Simulation summary

compound, space group, system, functional, remark, surface energy [J/m2]
CaNiSi2 (calcium nickel silicide), Cmcm, "(001) facet, thickness t = 7.8 Å", HSE06 hybrid DFT, doubtful: it includes the strain energy of another functional's geometry, 1.3